First-principles data

Boltzmann equation in r²SCAN, with O's mass set to 4 gives La2O7Sn2 pyrochlore (temperature: 300, grain: 20, mass of: O, mass: 4.0) a mean lattice thermal conductivity in grains of 20 nm at 300 K by the Boltzmann equation in r2SCAN, with one element's mass changed of 3.59 W/(m K).
Boltzmann equation in r²SCAN, with Sc's mass set to 114.8 predicts that Sc2Si2O7 (space group P21/c) (temperature: 300, grain: 20, mass of: Sc, mass: 114.8) has a mean lattice thermal conductivity in grains of 20 nm at 300 K by the Boltzmann equation in r2SCAN, with one element's mass changed of 2.64 W/(m K).
Boltzmann equation in r²SCAN, with Pt's mass set to 24.3 gives MgZnPtO4 (space group Imma) (temperature: 300, grain: 20, mass of: Pt, mass: 24.3) a mean lattice thermal conductivity in grains of 20 nm at 300 K by the Boltzmann equation in r2SCAN, with one element's mass changed of 5.77 W/(m K).
Boltzmann equation in r²SCAN, with Si's mass set to 65.4 predicts that orthorhombic N2SiZn (temperature: 300, grain: 20, mass of: Si, mass: 65.4) has a mean lattice thermal conductivity in grains of 20 nm at 300 K by the Boltzmann equation in r2SCAN, with one element's mass changed of 5.81 W/(m K).